{"compound": "wurtzite AlN", "space_group": "P63mc", "system": "N-Y pair (N_{i}–Y_{Al}), charge +2, spin 1/2, about C1 symmetry, nucleus: Y with 6 N at 2.11 to 3.10 Å, part of the defect, 2.35 Å from the atom with the most spin", "method": "HSE06", "remark": "the isotropic part lacks core polarization", "isotropic ⁸⁹Y hyperfine coupling a [MHz]": 3.63, "axial ⁸⁹Y hyperfine coupling b (A∥ = a + 2b) [MHz]": -0.61}
{"compound": "amorphous In-Ga oxide (In:Ga = 2:1)", "system": "In atom (with a share of the trapped electrons; neighbours O at 2.09, 2.13 and 2.23 Å; nearest metal In at 2.83 Å; 3.17 Å from the defect) at interstitial H (charge -1; as a hydroxyl; nearest metals In at 2.8 Å, In at 2.9 Å, Ga at 2.9 Å, In at 3.0 Å and In at 3.1 Å)", "method": "r²SCAN", "remark": "not checked against measurements; a learned potential made the glass; metals trap two of the electrons, and in HSE06 such forms are almost never as stable as charge +1; includes a lasting rearrangement of the glass; without the cell's charged background, about 0.2 eV higher per unit of positive charge; with the core hole its sign may differ", "initial-state In 1s binding-energy shift (relative to its element's mean in the defect-free film) [eV]": 0.20, "initial-state In 1s binding-energy shift (relative to the same atom without the defect) [eV]": 0.17}
{"compound": "cubic ordered AlSb0.125As0.875", "space_group": "F-43m", "system": "Ge at the As position (Ge_{As}), ordered alloy, 24g site, 4 Al neighbours at a mean 2.47 Å", "method": "r2SCAN with HSE06 band edges", "remark": "this method missed its lab check", "highest stable charge [e]": 0.00, "lowest stable charge [e]": -1}
{"compound": "amorphous InGaZnO4", "system": "Ga atom (bonded to 4 O; 3.54 Å from the defect) at an O vacancy with one H 2.1 Å away (charge -1; as H on metal; the missing O was bonded to 1 Ga and 2 Zn; the metals nearest to the vacant site are Zn at 1.4 Å, Ga at 1.6 Å, Zn at 2.8 Å, Zn at 3.4 Å and Zn at 3.6 Å)", "method": "HSE06 on r2SCAN geometries", "remark": "such values missed their lab check; a learned potential made the glass; metals trap two of the electrons, and in HSE06 such forms are almost never as stable as charge +1", "quadrupole coupling C_Q of ⁷¹Ga [MHz]": 21.1}
{"compound": "amorphous In-Zn mixed oxide with a molar In-to-Zn ratio of 1:2", "system": "In atom (bonded to 4 O; to 6 O without the defect; 2.81 Å from the defect) at interstitial H (charge -1; as H on metal; nearest metals Zn at 1.7 Å, In at 2.0 Å, Zn at 2.7 Å, In at 2.8 Å and Zn at 2.9 Å)", "method": "r²SCAN", "remark": "such values missed their lab check, which had only other elements; a learned potential made the glass; usually not the lowest form at this charge; includes a lasting rearrangement of the glass", "quadrupole coupling C_Q of ¹¹⁵In [MHz]": -420, "field-gradient asymmetry η": 0.45}
{"compound": "alpha-Al2O3", "space_group": "R-3c", "system": "Ni in an interstitial position (Ni_{i}), charge +2, spin 1, about S6 symmetry, nucleus: Al with 6 O at 1.83 to 2.03 Å, 3.69 Å from the atom with the most spin, mean of 6 alike", "method": "r2SCAN on HSE06 geometries", "quadrupole coupling eQVzz/h of ²⁷Al [MHz]": 2.62, "net spin on the atom (in its Voronoi cell) [electrons]": 0.002}
{"compound": "the reaction Pt(CH3)2(CO)2* → Pt(CH2)(CH3)(CO)2* + H* on Si-terminated PtSi(011) (axes b < a < c) precovered with 5.7 Cl per nm²", "system": "1.58 nm² cell", "method": "optB88-vdW//rev-vdW-DF2", "remark": "the same calculation in rev-vdW-DF2 missed its lab check on clean surfaces' barriers; the surface itself rearranges; it binds differently on the clean surface", "energy of the transition state less that on the clean surface, both relative to the gas [eV]": 1.80}
{"compound": "HfO2", "space_group": "Pca21", "system": "La on Hf's site next to interstitial H, charge +1, spin 1/2, about C1 symmetry, nucleus: Hf with 7 O at 2.02 to 2.24 Å, 2.11 Å from the atom with the most spin", "method": "DD-PBE0 on HSE06 geometries", "remark": "a lower, rearranged state exists; the electron may be partly the host's own", "net spin on the atom (in its Voronoi cell) [electrons]": -0.011}
{"compound": "the aqueous cleavage of the Si-Si bond of SiH3-SiH3 (a cluster model of silicon) by F⁻", "system": "1 further explicit water, etchant at 1 mol/L, associative path", "method": "ωB97M-V/C-PCM//B3LYP-D4", "remark": "this method missed its lab check; in ωB97M-V/SMD it lies below a neighboring minimum, so is no barrier from that side; with so few waters the separated reactants lie too high, so the etchant seems too reactive", "Gibbs energy of the first transition state relative to the separated reactants (Si-F forms, 25 °C) [kJ/mol]": 19.1}
{"compound": "amorphous In-Ga-Zn-O (In:Ga:Zn = 5:1:3)", "system": "O atom (bonded to 2 In and 1 Ga; 2.39 Å from the defect) at interstitial H (charge -1; as a hydroxyl; nearest metals In at 2.5 Å, In at 2.6 Å, In at 2.6 Å, Ga at 2.7 Å and Zn at 3.0 Å)", "method": "r²SCAN", "remark": "such values missed their lab check; a learned potential made the glass; it may ionize in a larger cell; metals trap two of the electrons, and in HSE06 such forms are almost never as stable as charge +1", "quadrupole coupling C_Q of ¹⁷O [MHz]": 5.46, "field-gradient asymmetry η": 0.36}
{"compound": "SiCl4 adsorbed on Si-terminated tetragonal MoSi2(112) precovered with 16.9 Si per nm²", "system": "1.24 nm² cell", "method": "RPBE//rev-vdW-DF2", "remark": "the same calculation in rev-vdW-DF2 missed its lab check on clean surfaces; the surface itself rearranges; the layer rearranges into a lower form than its reference; the layer has a lower arrangement that the search missed", "adsorption energy (negative if bound) [eV]": 0.29, "change in adsorption energy from the clean surface (positive if weaker) [eV]": 0.07}
{"compound": "gas-phase proton-transfer reaction MoF5I + HI → MoF4I2 + HF", "method": "ωB97X-D3(BJ)", "Mo-I distance (new bond in the first product) [Å]": 2.61, "Mo-I Mayer bond order (new bond in the first product)": 1.26, "Hirshfeld charge on the Mo in the first product [e]": 0.88, "H-F distance (new bond in the second product) [Å]": 0.93, "H-F Mayer bond order (new bond in the second product)": 0.97}
{"compound": "surface reaction CH3CH2OH(ad) → CH3CHOH(ad) + H(ad) on ethylbenzene-modified Mo(110) (1.7 molecules nm⁻²)", "system": "1.75 nm² cell, PhEt: ethylbenzene", "method": "r2SCAN+rVV10//rev-vdW-DF2", "remark": "the same calculation in rev-vdW-DF2 missed its lab check on clean surfaces' barriers; the search may have missed a lower arrangement of the layer; the clean surface's cell may differ in width", "energy of the transition state less that on the clean surface, both relative to the gas [eV]": 0.21}
{"compound": "α-GeSe", "space_group": "Pnma", "system": "C at the Se position (C_{Se})", "method": "DD-RSH-CAM", "remark": "may be too deep", "transition level above valence band (-1/-2) [eV]": 0.42}
{"compound": "amorphous Ga-Zn mixed oxide with a molar Ga-to-Zn ratio of 1:2", "system": "Zn atom (with a share of the trapped electrons; neighbours O at 2.08 and 2.21 Å; H at 1.69 Å; nearest metal Ga at 2.52 Å; 1.36 Å from the defect) at an O vacancy holding one H (charge -1; as H on metal; the missing O was bonded to 1 Ga and 2 Zn; nearest metals Zn at 1.4 Å, Ga at 1.6 Å, Zn at 2.3 Å, Zn at 3.2 Å and Zn at 3.3 Å)", "method": "LAK ΔSCF on r2SCAN geometries", "remark": "not checked against measurements; a learned potential made the glass; metals trap two of the electrons, and in HSE06 such forms are almost never as stable as charge +1; without the cell's charged background, about 0.2 eV higher per unit of positive charge", "core-level Zn 2p binding-energy shift (relative to its element's mean in the defect-free film) [eV]": 0.21}
{"compound": "wurtzite GaN", "space_group": "P63mc", "system": "Be on Ga's site next to interstitial F, charge -1, Cs symmetry, local vibrational mode: the highest of 7, shared by the defect's Be and F", "method": "r²SCAN", "harmonic wavenumber [cm-1]": 813, "harmonic wavenumber (¹⁵N in place of ¹⁴N at an N 2.07 Å from the defect's F) [cm-1]": 812}
{"compound": "gas-phase dissociative electron attachment e⁻ + AlMe2(CH2SiMe3) → AlMe(CH2SiMe3)⁻ + CH3", "method": "CCSD(T)//ωB97X-D3(BJ)", "remark": "not checked against measurements", "thermochemical threshold energy at 0 K [eV]": 2.39}
{"compound": "aqueous [CrO3(C2H4O2)] complex", "system": "tetrahedral, singlet, ligand bound by 1 carboxyl O, protonated at carboxyl O; ligand, in any protonation state: acetate", "method": "B3LYP-D4/C-PCM with no outer waters", "highest harmonic wavenumber [cm-1]": 3417}
{"compound": "ordered Hf0.5Zr0.5O2", "space_group": "Pc", "system": "Y at the Zr position (Y_{Zr}), polar orthorhombic phase, Hf and Zr in alternate (001) planes, charge +1, spin 1, about C1 symmetry, nucleus: O with 2 Zr at 2.07 to 2.15 Å and 1 Hf at 2.16 Å, 2.58 Å from the atom with the most spin", "method": "PBEsol on HSE06 geometries", "remark": "a lower, rearranged state exists", "isotropic ¹⁷O hyperfine coupling a [MHz]": -4.88, "axial ¹⁷O hyperfine coupling b (A∥ = a + 2b) [MHz]": -9.60, "net spin on the atom (in its Voronoi cell) [electrons]": 0.140}
{"compound": "low-cristobalite SiO2 (101) facet terminated by single silanols at 4.9/nm²", "system": "intact adsorbed tBuNHNH2, θ = 0.61 nm⁻²", "method": "r2SCAN on r2SCAN+rVV10 geometries", "shift of the vacuum level by the adsorbate (relative to the adsorbate-free surface) [eV]": -0.79}
{"compound": "monoclinic (P21/c) HfO2 with La on 3.12% of the cation sites, Y on 3.12% of the cation sites and compensating vacancies on 1.56% of the O sites", "system": "stress-free, one quasi-random Hf30LaYO63 cell", "method": "r2SCAN+rVV10", "remark": "not checked against measurements", "Hill bulk modulus [GPa]": 176, "Hill shear modulus [GPa]": 97}
{"compound": "oxygen vacancy near the interface between amorphous Al2O3 and SnO(001)", "system": "distance to interface 2 = 0.8 Å, in a-Al2O3, Al coordination number 2", "method": "HSE06+D3(BJ)", "remark": "one site in one model; one charge is only metastable; includes a wider rearrangement of the stack; not converged with the cell's size; a lower structure may be missing; this method missed its lab check", "transition level above valence band of SnO (+2/+1) [eV]": 0.33, "transition level below conduction band of SnO (+2/+1) [eV]": -0.09, "transition level above valence band of amorphous Al2O3 (+2/+1) [eV]": 3.70, "transition level below conduction band of amorphous Al2O3 (+2/+1) [eV]": 1.74, "transition level above valence band of SnO (+2/0) [eV]": -0.02, "transition level below conduction band of SnO (+2/0) [eV]": 0.27}
{"compound": "cubic Au", "space_group": "Fm-3m", "system": "vacancy-mediated Cu diffusion, Au-site substitutional–vacancy pair, vacancy also on the Au site", "method": "RPBE on r2SCAN geometries", "remark": "not checked against measurements", "migration barrier (in all three dimensions) [eV]": 0.50, "top of the highest hop in which the guest moves (above the lowest guest-vacancy pair) [eV]": 0.50, "solute-vacancy binding energy (positive if they attract) [eV]": 0.01}
{"compound": "elementary step Al(CH3)* → Al* + CH3* on the (100) surface of rhodium", "method": "rev-vdW-DF2", "remark": "this method missed its lab check", "activation barrier from the adsorbed reactant [eV]": 0.61}